Calculated properties

## Cl<sub>8</sub>CsH<sub>2</sub>Pu in P-1, #2
r²SCAN+rVV10 results
⟨q<sub>Bader</sub>⟩(Cs): 0.89 e
⟨q<sub>Bader</sub>⟩(Pu): 2.28 e
⟨q<sub>Bader</sub>⟩(H): 0.35 e
⟨q<sub>Bader</sub>⟩(Cl): -0.48 e

## Ni<sub>2</sub>PdRu in P4/mmm, #123
r²SCAN results
⟨q<sub>Bader</sub>⟩(Ni): 0.12 e
⟨q<sub>Bader</sub>⟩(Ru): 0.00 e
⟨q<sub>Bader</sub>⟩(Pd): -0.25 e

## HfI<sub>6</sub>V in P-31m, #162
r²SCAN+U+rVV10 results
⟨q<sub>Bader</sub>⟩(Hf): 2.05 e
⟨q<sub>Bader</sub>⟩(V): 1.22 e
⟨q<sub>Bader</sub>⟩(I): -0.54 e

## Sr2PdAs2 in C2/m
r²SCAN+rVV10 results
⟨q<sub>Bader</sub>⟩(Sr): 1.41 e
⟨q<sub>Bader</sub>⟩(Pd): -0.64 e
⟨q<sub>Bader</sub>⟩(As): -1.09 e

## O<sub>7</sub>P<sub>2</sub>Pd<sub>2</sub> in C2/m, #12
r²SCAN results
⟨q<sub>Bader</sub>⟩(Pd): 1.08 e
⟨q<sub>Bader</sub>⟩(P): 3.89 e
⟨q<sub>Bader</sub>⟩(O): -1.42 e

## CaInBi4 in Cmcm
r²SCAN+rVV10 results
⟨q<sub>Bader</sub>⟩(Ca): 1.36 e
⟨q<sub>Bader</sub>⟩(In): -0.04 e
⟨q<sub>Bader</sub>⟩(Bi): -0.33 e

## C<sub>3</sub>Nb<sub>4</sub>Sb<sub>3</sub>Ti<sub>2</sub> in C2/c, #15
r²SCAN results
⟨q<sub>Bader</sub>⟩(Ti): 1.50 e
⟨q<sub>Bader</sub>⟩(Nb): 1.34 e
⟨q<sub>Bader</sub>⟩(C): -1.94 e
⟨q<sub>Bader</sub>⟩(Sb): -0.85 e

## Cu<sub>5</sub>LaMg in Pnma, #62
r²SCAN results
⟨q<sub>Bader</sub>⟩(La): 1.38 e
⟨q<sub>Bader</sub>⟩(Mg): 1.49 e
⟨q<sub>Bader</sub>⟩(Cu): -0.58 e

## La<sub>2</sub>P<sub>4</sub>Pt<sub>3</sub>Zn in P-4m2, #115
r²SCAN results
⟨q<sub>Bader</sub>⟩(La): 1.65 e
⟨q<sub>Bader</sub>⟩(Pt): -0.69 e
⟨q<sub>Bader</sub>⟩(Zn): 0.41 e
⟨q<sub>Bader</sub>⟩(P): -0.41 e

## 6H-Ba<sub>4</sub>O<sub>9</sub>Sb<sub>2</sub>
r²SCAN results
⟨q<sub>Bader</sub>⟩(Ba): 1.61 e
⟨q<sub>Bader</sub>⟩(Sb): 2.95 e
⟨q<sub>Bader</sub>⟩(O): -1.37 e

## LiBa2CoH6 in P-3m1
r²SCAN results
⟨q<sub>Bader</sub>⟩(Li): 0.85 e
⟨q<sub>Bader</sub>⟩(Ba): 1.36 e
⟨q<sub>Bader</sub>⟩(Co): 0.33 e
⟨q<sub>Bader</sub>⟩(H): -0.65 e

## Ca<sub>2</sub>Ga<sub>9</sub>Ni<sub>3</sub> in C2/c, #15
r²SCAN results
⟨q<sub>Bader</sub>⟩(Ca): 1.29 e
⟨q<sub>Bader</sub>⟩(Ni): -0.56 e
⟨q<sub>Bader</sub>⟩(Ga): -0.10 e

## Al<sub>6</sub>Ni<sub>5</sub> in Immm, #71
r²SCAN results
⟨q<sub>Bader</sub>⟩(Ni): -2.14 e
⟨q<sub>Bader</sub>⟩(Al): 1.78 e

## Ba<sub>2</sub>InNpS<sub>6</sub> in P2<sub>1</sub>/c, #14
r²SCAN+rVV10 results
⟨q<sub>Bader</sub>⟩(Ba): 1.53 e
⟨q<sub>Bader</sub>⟩(In): 1.46 e
⟨q<sub>Bader</sub>⟩(Np): 2.01 e
⟨q<sub>Bader</sub>⟩(S): -1.09 e

## Mn<sub>2</sub>Se<sub>4</sub>Y in Cmcm, #63
r²SCAN results
⟨q<sub>Bader</sub>⟩(Y): 1.95 e
⟨q<sub>Bader</sub>⟩(Mn): 1.21 e
⟨q<sub>Bader</sub>⟩(Se): -1.09 e

## LaAgIn3 in C2/m
r²SCAN results
⟨q<sub>Bader</sub>⟩(La): 1.38 e
⟨q<sub>Bader</sub>⟩(Ag): -0.58 e
⟨q<sub>Bader</sub>⟩(In): -0.27 e